formula  space group  system  theory  result
Sr4ZnCdBi4  Cm  +1.2% biaxial strain in the (001) plane  r²SCAN  length of lattice vector a 18.27 Å; cell length b 4.888 Å; c-axis length 7.885 Å; ρ 6.436 g/cc; mean nearest-neighbour (NN) spacing 3.110 Å; shortest Cd–neighbor distance in the first coordination shell 2.956 Å
Ba₄MnZn₃Ge₄  I4̄2m  -  HSEsol  DOS within ~0.4 eV of EF 0.126 states/eV per atom; spin polarization near the Fermi level 20.78 %; largest on-site spin moment 4.395 Bohr magnetons